Q: What does DFT-PBE give for Cu4In7Sn (P-43m)?
A: The ΔH_f is -0.01 eV/atom.

Q: What does DFT-PBE give for AgCu2Ge (Pm) (uniaxially strained by -4.5% along [010], zero transverse strain) (remark: doubtful)?
A: The energy relative to the unstrained structure is 16.35 meV atom⁻¹.

Q: What does DFT-PBE give for Fe2Co4PbSi (R-3m) (+0.5% biaxial strain in the (0001) plane)?
A: The electronic density of states near the Fermi level (within about 0.2 eV) is 0.643 states/eV per atom, the spin polarization near E_F is -28.07 %, the largest local magnetic moment (spin contribution) is 2.748 μ_B, the energy relative to the unstrained structure is 0.480 meV atom⁻¹ and the average of the two in-plane principal stresses (tension taken as positive) is 1.188 GPa.

Task: estimate the GW (G0W0@LDA) result for hafnium orthosilicate (F-43m) (+2% isotropic strain within the (001) plane).
Answer: computed E_g^dir 7.207 eV

Task: estimate the r²SCAN+D3(BJ) result for AsGaSe2Te (R3m).
Answer: cell volume per atom 24.2 Å³/atom

Task: estimate the DFT-PBE result for a nanosheet of tungsten telluride (uniaxial strain ε_yy = +0.8%, y in-plane and ⊥ shortest lattice vector).
Answer: energy relative to the unstrained structure 0.629 meV atom⁻¹ and uniaxial stress (tension positive) 0.671 N/m

Q: What does HSE06@PBE give for cesium hexafluoroniobate (R-3) (under uniaxial strain of -1% in the [0001] direction)?
A: The computed E_g^dir is 8.319 eV.

Task: estimate the MACE-MPA-0 (machine-learned potential) result for Ru4GeSi3 (R3).
Answer: bulk modulus B_0 171 GPa

Q: What does PW91 give for ordered ZnS0.5Se0.5 (R3m) (under uniaxial strain of +1.2% in the [0001] direction)?
A: The computed band-gap energy is 1.28 eV.

Q: What does DFT-PBE give for a sheet of Zr2Ti2Te3Se5?
A: The cell parameter a is 7.428 Å, the lattice parameter b is 12.98 Å, the mean nearest-neighbor separation is 2.635 Å and the out-of-plane distance between the outermost atoms is 3.783 Å.

Q: What does DFT-PBEsol give for MnFePtNi (Pmmm) (-0.8% isotropic strain within the (001) plane)?
A: The cell volume per atom is 12.2 Å³/atom.

Q: What does CHGNet 0.3.0 (machine-learned potential) give for a sheet of GaS (+3% biaxial strain in its plane) (remark: without LO-TO splitting)?
A: The maximum zone-center phonon frequency (no LO-TO splitting) is 231 cm-1.

Task: estimate the PET-OMat-S (machine-learned potential) result for PbCu2S2 (I4/mmm).
Answer: c44 3.65 GPa, ν_VRH 0.429, longitudinal sound velocity v_l (polycrystalline) 3.354 km s⁻¹, transverse acoustic velocity v_T in polycrystalline form 1.183 km s⁻¹ and Θ_D (elastic) 152.4 K

Q: What does DFT-PBE give for Cs2PbSnI6 (Pmc21)?
A: The m_e* is 0.50 m_e.

Q: What does PBE+D3 give for Cs2AuInBr6 (Fm-3m) (at the lattice parameters of Cs2AgInBr6)?
A: The lowest zone-center optical phonon frequency (negative if imaginary) is 17.48 cm-1.

Q: What does DFT-PBE give for ordered In0.5Ga0.5Te (I222) (under uniaxial strain of +2.25% in the [100] direction)?
A: The maximum first-shell Ga–neighbour separation r_max is 3.649 Å and the mean transverse strain ε_trans is -0.565 %.